Calculated properties

H-precovered Si0.75Ge0.25(001)-(2×1), reaction site excepted, under −1.0% epitaxial strain to match Si, reaction SiHCl3(g) → SiHCl2* + Cl* (dissociative adsorption) at the two atoms of one dimer (bare Ge and bare Ge), 2.36 nm² slab cell | HSE06-D3(BJ)//r2SCAN+rVV10 (remark: not checked against measurements; one random arrangement of the alloy) | energy of adsorption before reaction, with negative values for bound states: -0.54 eV | E_rxn (product vs. separated reactants): -1.92 eV
dried amorphous SiO2, with strained, exposed Si and 1.4 free OH per nm², intact adsorbed NMe3, coverage 0.69 per nm² | r2SCAN on r2SCAN+rVV10 geometries (remark: one small patch, and a learned potential made the glass; the surface is metastable, as it has a lower form) | ΔE_vac relative to the adsorbate-free surface: -1.14 eV
monoclinic HfO2 (P21/c), substitutional magnesium on the hafnium site, charge -1, spin 1/2, about C1 symmetry, nucleus: O with 3 Hf at 2.03 to 2.16 Å, 2.82 Å from the atom with the most spin | PBEsol on HSE06 geometries (remark: this charge is never the stable one) | isotropic ¹⁷O HFCC: -4.25 MHz | anisotropic ¹⁷O hyperfine coupling constant b (A∥ = a + 2b): -9.67 MHz | ¹⁷O quadrupolar coupling constant C_Q: -1.08 MHz | Voronoi spin population of the atom: 0.061 electrons
diamond cubic Si, interstitial zinc, total spin moment of 0 μB in the +2 charge state and 1 μB in the +1 charge state | DD-r2SCAN (remark: such values missed their lab check) | luminescence band width at 0 K for capture of an electron by the defect with charge +2: 0.05 eV | emission linewidth at 0 K for hole capture by the +1 charge state: 0.05 eV
Hf2Pt3 (I4/mmm), crystal structure from r2SCAN | PBEsol + Boltzmann transport with a constant mean free path (remark: not checked against measurements; the lattice has imaginary phonons at 295 K in one or more functionals) | three-axis-averaged transverse orbital Δρ/ρ(0) at Bℓ = 100 T nm (ℓ the mean free path): 1.2 % | three-axis-averaged transverse orbital Δρ/ρ(0) at Bℓ = 1000 T nm (ℓ the mean free path): 36 % | orbital Δρ/ρ (B ∥ I, three-axis average, Bℓ = 100 T nm): 0.37 % | orbital Δρ/ρ (B ∥ I, three-axis average, Bℓ = 1000 T nm): 12 %
gaseous IrCp(NMe3)⁺, doublet, rearranged, cation of: (cyclopentadienyl)(trimethylamine)iridium | ωB97X-D3(BJ) | ZPVE: 5.677 eV
pristine Mo(110), reaction Mo(NtBu)2(NMe2)2 → Mo(NtBu)(NMe2)2* + NtBu* (Mo(NtBu)2(NMe2)2 = bis(tert-butylimido)bis(dimethylamido)molybdenum), at a gas pressure of 10 Pa, in a 1.54 nm² simulation cell | transition-state theory on rev-vdW-DF2//r2SCAN+rVV10 (remark: this method missed its lab check on sticking probabilities) | log₁₀ of the net reaction rate per surface site (s⁻¹) at 150 °C, side reactions ignored: 4.2 | log₁₀ of the net reaction rate per surface site (s⁻¹) at 250 °C, side reactions ignored: 4.1 | log₁₀ of the net reaction rate per surface site (s⁻¹) at 350 °C, side reactions ignored: 4.1 | log₁₀ of the net reaction rate per surface site (s⁻¹) at 450 °C, side reactions ignored: 4.0
4H-SiC, substitutional chlorine on the carbon site, at a hexagonal (h) C lattice site, total spin moment 0 μB in the +1 charge state and 1 μB in the 0 charge state | DD-r2SCAN (remark: the spin is unsure) | configuration coordinate displacement ΔQ for the +1/0 transition: 1.53 amu^½ Å | largest atomic displacement between the +1 and 0 charge states: 0.26 angstrom
gas-phase dissociation Al(vinyl)3⁻ → Al(vinyl)2 + C2H3⁻ | ωB97M-V//ωB97X-D3(BJ) (remark: not checked against measurements) | energy of dissociation at 0 K: 3.48 eV
pair of neutral Nb and W atoms in vacuum, lowest state found, E(AB) − E(A) − E(B) | scalar-relativistic LDA (remark: not checked against measurements) | interatomic potential energy U(r) at r = 0.8 Å: 601.6 eV | interatomic potential energy U(r) at r = 0.9 Å: 354.8 eV | interatomic potential energy U(r) at r = 1 Å: 209.7 eV
non-crystalline Si3N4 with 4.3 surface NH2 and 4.3 surface NH per square nanometer, RuO4 adsorbed on a full inhibitor layer of acetylacetone (enol) (bound by Hacac + NH2* → C5H7O2* + NH3; 3.4 per nm²), less one molecule per cell,, lateral cell area: 1.16 nm² | HSE06-D3(BJ)//r2SCAN+rVV10 (remark: not checked against measurements; one patch of a glass that a learned potential made; the slab has a lower form) | adsorption energy of the intact molecule, negative when bound: -0.49 eV
gas-phase ligand exchange Cu(dmap)2 + BH3 → CuH(dmap) + BH2OCH(CH2N(CH3)2)(CH3), dmap: 1-dimethylamino-2-propoxide | transition-state theory with Eckart tunneling on ωB97M-V//ωB97X-D3(BJ) (remark: not checked against measurements; in ωB97M-V at 300 °C it's limited by collisions, so only an upper bound; overstated, as the saddle lies below the reactants) | log10 of the reaction efficiency k/k_coll at 100 °C in the high-pressure limit: 0.0 | log10 of the reaction efficiency k/k_coll at 200 °C in the high-pressure limit: 0.0 | log10 of the reaction efficiency k/k_coll at 300 °C in the high-pressure limit: 0.0 | log10 of the reaction efficiency k/k_coll at 400 °C in the high-pressure limit: -0.2
a free-standing (-111) film of 5 cation layers cut from monoclinic (P21/c) Hf0.5Zr0.5O2, Hf and Zr in alternate planes, with 1 × (O replaced by 2 F) on each face per 44 Å² cell | r2SCAN+rVV10 (remark: not checked against measurements) | distance between cation planes 1 and 2, counting from the side with the higher vacuum potential: 3.123 angstrom | distance between cation planes 2 and 3, counting from the side with the higher vacuum potential: 3.147 angstrom | distance between cation planes 3 and 4, counting from the side with the higher vacuum potential: 3.149 angstrom | distance between cation planes 4 and 5, counting from the side with the higher vacuum potential: 3.138 angstrom
hydroxylated monoclinic ZrO2(-111), with 4.5 bridging OH per nm², H2 adsorbed on a full inhibitor layer of acetic acid (bound by AcOH + OH* → C2H3O2* + H2O; 4.5 per nm²), 1.33 nm² cell | transition-state theory on rev-vdW-DF2//r2SCAN+rVV10 (remark: r2SCAN+rVV10 missed its lab check on layers' densities and losses) | common logarithm of k_des in s⁻¹ for the molecularly adsorbed species leaving intact at 150 °C: 12.9
amorphous Al2O3 with 7.2 OH per nm², reaction O-H* + Ru(cymene)(chd) → O-Ru(cymene)(chd·H)* (Ru(cymene)(chd) = (1,3-cyclohexadiene)(p-cymene)ruthenium), 1.11 nm² cell, gas at 10 Pa | transition-state theory on r2SCAN+rVV10 (remark: this method missed its lab check on sticking probabilities; a lower path may exist; crowded by its periodic images; one patch of a glass that a learned potential made; the saddle may be that of another motion; the slab has a lower form) | log10 of the backward rate constant (s⁻¹) at 250 °C: 10.3
In-Ga-Zn oxide (amorphous, 1:3:2 metal atomic ratio), Ga atom (neighbours O at 1.85, 1.87, 1.92, 2.01 and 2.07 Å; nearest metal Ga at 2.80 Å; 5.24 Å from the defect) at an O vacancy (charge +1; the missing O was bonded to 2 In, 1 Ga and 1 Zn; nearest metals In at 2.0 Å, In at 2.0 Å, Ga at 2.2 Å, Zn at 2.5 Å and Zn at 3.6 Å) | HSE06 on r2SCAN geometries (remark: not checked against measurements; a learned potential made the glass; this method's Ga and In couplings were 30 to 70% too small in two measured radicals; the isotropic part lacks core polarization; this form is never the stable one in HSE06) | ⁶⁹Ga isotropic hyperfine coupling constant: 45.1 MHz | smallest-magnitude principal value of the ⁶⁹Ga hyperfine tensor: 43.4 MHz | principal ⁶⁹Ga hyperfine coupling constant of intermediate magnitude: 43.7 MHz | largest-magnitude principal value of the ⁶⁹Ga hyperfine tensor: 48.3 MHz